{"formula": "TiO2", "sg": "P3221, trigonal", "case": "under biaxial strain of +2.4% in the (0001) plane", "xc": "PBE", "CBM effective mass [mₑ]": 1.19, "experiment": "unstrained TiO2 (anatase, I41/amd): electron mass 1 m_e (approximate)"}